Crystal, System, Functional, Remark, "Initial-state part of the C 1s shift (relative to C bonded to 2 H, O and C in gaseous EtOH) [eV]"
"clean Si(111) 2×2, adatom/rest-atom reconstructed", "C atom (bonded to 2 H, O and C) of intact adsorbed EtOH, adsorbed at an areal density of 0.65/nm²", r2SCAN ΔSCF on r2SCAN+rVV10 geometries, not checked against measurements; the real surface's full reconstruction is left out, 2.19